First-principles data

- Mo [Im-3m, No. 229], (100) cleavage through a layer of substitutional Zn on Mo sites, Γ_Zn = 2.52 nm⁻² (1 per 4 primitive 2D cells), cell charge q = 0, cleaved between atomic planes spaced by 1.58 Å: PBEsol on rescaled r2SCAN geometries (remark: not checked against measurements; may be of another magnetic state) change in work of separation per Zn solute atom vs. the undoped crystal, without surface relaxation -2.07 eV, critical stress σ_c for rigid cleavage, estimated at the r²SCAN peak-stress opening 39.1 GPa, relative shift of the maximum traction from the pure-crystal value, estimated at the opening of maximum traction in r2SCAN -7.5 %